Task: estimate the PBEsol result for hexagonal Y2O2S [P-3m1] (remark: without LO-TO splitting).
Answer: top zone-centre optical mode 461 1/cm

Task: estimate the r2SCAN result for Rb2ClBr [P4/mmm].
Answer: frequency of the lowest Γ-point optical mode (negative values denote imaginary frequencies) 33.80 1/cm

Task: estimate the vdW-DF3-opt2 result for TlHF₂ [R3̄m, no. 166] (+1% uniaxial deformation along [0001], cell otherwise fixed).
Answer: computed bandgap energy 3.56 eV

Task: estimate the PBEsol result for CaHOF [R3m, no. 160] ((0001)-plane biaxial strain: -0.8%).
Answer: cell volume per atom 13.2 Å³ per atom

Task: estimate the RPA@r2SCAN result for BeGaB [F-43m].
Answer: ΔH_f 0.12 eV atom⁻¹

Task: estimate the DD-r2SCANH result for CsHI₂ [C2/c, no. 15].
Answer: computed bandgap energy 6.36 eV

Task: estimate the PET-OMAD-S (machine-learned potential) result for PbLi₂Se₂ [P3̄m1, no. 164].
Answer: elastic stiffness c44 26.79 GPa, ν_VRH 0.264, polycrystalline P-wave velocity 3.448 km/s, transverse sound velocity v_t of the polycrystalline aggregate 1.953 km/s and Debye temperature from elastic constants 229.6 K

Task: estimate the TM result for BaAl2Zn2 [I4/mmm].
Answer: ΔH_f -0.19 eV atom⁻¹

Task: estimate the optB86b-vdW result for Hf3ZrN2 [Amm2].
Answer: cell volume per atom 15.4 Å³ per atom

Q: What does LDA give for Al₃P₂As [I4̄m2, no. 119]?
A: The cell volume per atom is 20.9 Å³ per atom.

Q: What does r2SCAN give for chalcopyrite copper gallium telluride?
A: The crystal density is 5.901 g/cm^3, the nearest-neighbor distance averaged over all atoms is 2.590 Å, the lattice parameter a is 6.032 Å, the unit cell dimension c is 12.02 Å and the mean Te-site bond distance (CN = 4) is 2.609 Å.
Experimentally, CuGaTe2 (I-42d) has a density of 5.99 g/cm³ (chalcopyrite) and a = 6.023, c = 11.94 Å.

Q: What does r2SCAN+D3(BJ) give for Zn₃Cd₂S₃Se₂ [R3m, no. 160] (remark: doubtful: it includes the strain energy of another functional's geometry)?
A: The ΔH_f is -0.85 eV atom⁻¹.

Task: estimate the optB86b-vdW result for Al₅CoMo [P4/mmm, no. 123].
Answer: ΔH_f -0.27 eV atom⁻¹

Q: What does TASK give for Al2TeS2 [Cc]?
A: The direction-averaged hole mass m_h (harmonic mean) is 1.093 mₑ.

Task: estimate the PBEsol result for Zn₂HgCdTe₃Se [Cm, no. 8].
Answer: K_0 48 GPa

Task: estimate the HSEsol result for PbGe₃Si₆ [Imm2, no. 44].
Answer: computed bandgap energy 0.30 eV